1. cubic Pd6BBi2 in #225, substitutional germanium impurity at the bismuth site (GeBi), 1 of 8 replaced: DFT (PBEsol) density of states within about 0.4 eV of the Fermi energy 0.639 states/eV per atom
2. Fe4CoSi in P4/mmm: HISS density of states within about 0.2 eV of the Fermi energy 0.213 states/eV per atom, spin polarisation near the Fermi level -3.82 %, largest atomic spin magnetic moment 3.241 μ_B
3. Hf6NiSe2 in P-62m, (10-10) surface, 12.7 Å film: DFT (r2SCAN) average nearest-neighbor distance ⟨d_NN⟩ 2.690 Å, extent of the slab's atomic coordinates along the surface normal 11.12 Å, shortest interatomic contact 2.503 Å
4. monoclinic iridium nickel silicide Ir3Ni5Si8 in #8: HSE12 density of states within about 0.4 eV of the Fermi energy 0.121 states/eV per atom
5. NbMo3As6 in Cm, neutral Nb-on-As antisite (site 6 of 6), 30-atom cell, from the pure elements: r²SCAN+D3(BJ)-ATM E_f 2.22 eV
6. trigonal Hf6CO2 in #162: vdW-DF2 volume per atom 16.5 Å³ per atom
7. cubic magnesium rhodium silicide MgRh2Si in #225, neutral rhodium-site vacancy (VRh), 32-atom host supercell, chemical potentials taken from the elemental phases: AM05 (remark: doubtful: it includes the strain energy of another functional's geometry) E_f 1.51 eV
8. monoclinic zirconium tantalum molybdenum carbide ZrTa2MoC3 in #8: PET-MAD-S 1.6 (machine-learned potential) volume per atom 12.4 Å³ per atom
9. Ir2In5 in C2/c: DFT (r2SCAN) density of states within about 0.4 eV of the Fermi energy 0.264 states/eV per atom
10. tetragonal intermetallic La4Sc in #139, (110) surface plane, film thickness 7.7 Å: DFT (r2SCAN) density of states within about 0.2 eV of the Fermi energy 1.784 states/eV per atom
11. rhombohedral scandium bismuth telluride Sc2BiTe in #166: DFT (PBEsol) volume per atom 25.3 Å³ per atom
12. monoclinic CuWO3F2 in #11, substitutional iron impurity at the copper site (FeCu), 1 of 4 replaced: DFT (PBEsol) cell spin magnetic moment 7 μ_B, largest atomic spin magnetic moment 3.838 μ_B
13. tetragonal intermetallic CoPt4 in #139, substitutional copper impurity at the cobalt site (CuCo), 1 of 5 replaced: DFT (r2SCAN) a-axis lattice constant 2.732 Å, lattice parameter c 19.50 Å, average distance from the dopant site to its 12 nearest neighbors 2.682 Å, relative change in mean atomic volume 0.129 %
14. tetragonal intermetallic TaFePt2 in #139, (100) surface plane, film thickness 5.7 Å: v2-sregTM vacuum work function 4.89 eV
15. tetragonal strontium zirconium aluminum oxide Sr2ZrAlO6 in #139: DFT (r2SCAN) a-axis lattice constant 5.608 Å, lattice parameter c 7.932 Å
16. monoclinic indium gallium arsenide In2GaAs3 in #4, neutral arsenic interstitial (As_i), 24-atom host supercell, chemical potentials taken from the elemental phases: DFT-LDA (remark: doubtful: it includes the strain energy of another functional's geometry) E_f 1.99 eV
17. hexagonal yttrium ruthenium phosphide YRuP in #189, substitutional gold impurity at the ruthenium site (AuRu), 1 of 9 replaced: PBEsol+DMFT long-time d-shell moment in the paramagnet (maximum over sites) 0.155 μ_B, maximum instantaneous local moment of a d shell 1.486 μ_B
18. chalcopyrite AgAlSe2 in I-42d, V substituting for Ag, 10% V: BLYP cell spin magnetic moment 3.926 μ_B, largest atomic spin magnetic moment 3.370 μ_B
19. NbPd14Al in P4/mmm: DFT (r2SCAN) density of states within about 0.4 eV of the Fermi energy 0.910 states/eV per atom
20. intermetallic Sr2MgAu, (110) thin film, thickness ≈ 8 Å, indices referred to the ordered cell: DFT (r2SCAN) (remark: doubtful) density of states within about 0.2 eV of the Fermi energy 0.930 states/eV per atom
21. tetragonal intermetallic Mg4AuCu in #97, neutral gold-site vacancy (VAu), 48 atoms per supercell: hybrid DFT (HSE06) density of states within about 0.4 eV of the Fermi energy 0.325 states/eV per atom
22. monoclinic titanium selenide Ti2Se3 in #11, neutral titanium interstitial (Ti_i), 30 atoms per supercell: DFT (PBEsol) density of states within about 0.4 eV of the Fermi energy 0.700 states/eV per atom
23. trigonal MgZn3S2Se2 in #156: hybrid DFT (HSE06) calculated maximum gap around the Fermi energy 2.546 eV, calculated energy of the lowest unoccupied state relative to the highest occupied state 2.546 eV
24. tetragonal intermetallic Ta2Nb2Mn in #139, substitutional titanium impurity at the tantalum site (TiTa), 1 of 10 replaced: DFT (PBEsol) substitutional energy 0.04 eV
25. monoclinic indium sulfide In2S5 in #9, neutral sulfur-site vacancy (VS) (site 3 of 5), 28 atoms per supercell: hybrid DFT (HSE06) (remark: doubtful: this method may have relaxed the cell to another structure than the given one) calculated maximum gap around the Fermi energy 1.839 eV, calculated energy of the lowest unoccupied state relative to the highest occupied state 1.839 eV
26. rhombohedral Co4Se3S5 in #146: SCAN density of states within about 0.4 eV of the Fermi energy 0.755 states/eV per atom
27. rhombohedral intermetallic PtAuAg2 in #166: DFT (PBEsol) elastic stiffness constant C13 117.2 GPa, elastic stiffness constant C33 243.8 GPa, elastic stiffness constant C44 29.42 GPa, ν (Hill average) 0.374, polycrystalline P-wave velocity 3.871 km/s, polycrystalline shear wave velocity 1.735 km/s
28. tetragonal EuBi2O4Br in #123, substitutional yttrium impurity at the europium site (YEu), 1 of 4 replaced: DFT (PBEsol) a-axis lattice constant 3.886 Å, lattice parameter c 9.133 Å, average distance from the dopant site to its 8 nearest neighbors 2.368 Å, relative change in mean atomic volume -0.503 %
29. rhombohedral tin sulfide SnS2 in #166, substitutional selenium impurity at the tin site (SeSn) (site 2 of 2), 1 of 12 replaced: r²SCAN+D3(BJ) a-axis lattice constant 3.652 Å, lattice parameter c 53.53 Å, average distance from the dopant site to its 6 nearest neighbors 2.549 Å, relative change in mean atomic volume -0.531 %
30. trigonal Mg3Y3CuZnGa in #143, neutral yttrium-site vacancy (VY), 27-atom host supercell, chemical potentials taken from the elemental phases: DFT (r2SCAN) E_f 3.25 eV
31. tetragonal copper bismuth selenide Cu3BiSe4 in #121: DFT (r2SCAN) a-axis lattice constant 5.732 Å, lattice parameter c 11.38 Å
32. CaTa4O11 in P6322, Zr substituting for Ta (site 2 of 2), 1 in 8: DFT (r2SCAN) cell spin magnetic moment 1 μ_B, largest atomic spin magnetic moment 0.410 μ_B